Computed values

AlCaO6ScSi [C2] was studied in r²SCAN, where its static dielectric constant equals 9.7.
Electrons in Ba2Sr2As2O [I4/mmm] was studied in HSE06 + spin-orbit coupling, where its Seebeck coefficient at 300 K (doping 1e+18 per cm³) equals -346 μV/K, its Seebeck coefficient at 300 K (doping 1e+19 per cm³) equals -163 μV/K and its Seebeck coefficient at 300 K (doping 1e+20 per cm³) equals -48 μV/K.
Within r2SCAN+rVV10 and r2SCAN, actinium bromide (AcBr3) [P63/m] is found to have a strongest infrared line of 110 cm-1, a strongest infrared line's intensity of 174 km/mol, a total infrared intensity of 414 km/mol and a highest polar longitudinal frequency of 164 cm-1.
Ba3Cu2Er2O10Pt [C2/m] was studied in r²SCAN, where its rms displacement at 298 K (O, a) equals 0.083 Å, its rms displacement at 298 K (O, b) equals 0.086 Å and its rms displacement at 298 K (O, c) equals 0.084 Å.
Within r²SCAN, Na2O3Zn2 [P43212] is found to have a mean on site force constant (Na) of 61 N/m, a mean on site force constant (Zn) of 181 N/m and a mean on site force constant (O) of 162 N/m.
Within HSE06 + spin-orbit coupling, electrons in Li2BaSi [Pmmn] is found to have a Seebeck coefficient at 900 K (doping 1e+18 per cm³) of 15 μV/K, a Seebeck coefficient at 900 K (doping 1e+19 per cm³) of 11 μV/K, a Seebeck coefficient at 900 K (doping 1e+20 per cm³) of -26 μV/K and a Seebeck coefficient at 900 K (doping 1e+21 per cm³) of -63 μV/K.
Within HSE, As2Ba2Sr [P21/c] is found to have an electronic permittivity of 7.09, a refractive index of 2.66, a birefringence of 0.071, a reflectance below the gap of 0.206 and an electronic polarisability of 29.8 Å³ per formula unit.
Within r2SCAN+rVV10, GeSeS [Pmm2] is found to have a nearest neighbours (Ge–S) of 2.25 Å and a nearest neighbours (Ge–Se) of 2.36 Å.